DFT results

According to r²SCAN+rVV10, the reaction [C4H9S]* + ZnEt2 → Et* + [C4H9S]ZnEt (ZnEt2 = diethylzinc) at a full inhibitor layer of butanethiol (bound by BuSH → C4H9S* + ½ H2; 5.6 per nm²), less one molecule per cell, on pristine (100) surface of TiN (supercell area of 1.78 nm²) (remark: not checked against measurements; the reference layer relaxed to a lower form) has a transition-state energy relative to the separated reactants of 0.28 eV, an E_a from the adsorbed state of 0.79 eV, a reaction energy to the adsorbed products, relative to the separated reactants of 0.12 eV and a ΔE_rxn (separated reactants → separated products) of 1.03 eV. At the optB88-vdW//r²SCAN+rVV10 level, the reaction [C6H5O]* + Hf(NMe2)4 → NMe2* + [C6H5O]Hf(NMe2)3* (Hf(NMe2)4 = tetrakis(dimethylamido)hafnium) at a full inhibitor layer of phenol (bound by phenol → C6H5O* + ½ H2; 2.7 per nm²) on clean W(110) (supercell area of 1.48 nm²) (remark: not checked against measurements; an unconfirmed saddle) shows a transition-state energy relative to the separated reactants of 0.24 eV and an E_a from the adsorbed state of 1.42 eV. At the r²SCAN+rVV10 level, the reaction O-H* + Hf(NMe2)4 → O-Hf(NMe2)3* + HNMe2 (Hf(NMe2)4 = tetrakis(dimethylamido)hafnium) at a full inhibitor layer of 1,2-ethanedithiol (bound by ethanedithiol + OH* → C2H5S2* + H2O; 3.3 per nm²), less one molecule per cell, on amorphous HfO2 with 6.7 OH per nm² (1.19 nm² cell) (remark: not checked against measurements; from a constrained structure, not a true saddle; one patch of a glass that a learned potential made) shows a transition-state energy relative to the separated reactants of -1.51 eV and an E_TS(inhibited) − E_TS(uninhibited), each at its best site of 0.54 eV. At the rev-vdW-DF2//r²SCAN+rVV10 level, the reaction HfCp(NMe2)3 → C11H22HfN3* + H* (by C-H scission; HfCp(NMe2)3 = (cyclopentadienyl)tris(dimethylamido)hafnium) at a full inhibitor layer of thiophene (bound by thiophene → C4H3S* + ½ H2; 4.7 per nm²), less one molecule per cell, on clean Cu(111) (supercell area of 1.48 nm²) (remark: not checked against measurements) shows a transition-state energy relative to the separated reactants of 0.37 eV, an E_a from the adsorbed state of 0.98 eV and an E_TS(inhibited) − E_TS(uninhibited), each at its best site of 0.71 eV. According to rev-vdW-DF2//r²SCAN+rVV10, the reaction HfCl4 → HfCl4* (between the inhibitors) at a full inhibitor layer of (dimethylamino)trimethylsilane (bound by SiMe3(NMe2) → SiC5H14N* + ½ H2; 2.2 per nm²) on clean Ru(10-10) (supercell area of 0.92 nm²) (remark: not checked against measurements; its electronic state is in doubt; r2SCAN+rVV10's magnetism here may be an artefact; the top may be a constrained point on the way into the layer) has a transition-state energy relative to the separated reactants of -0.27 eV and an E_a from the adsorbed state of 0.44 eV.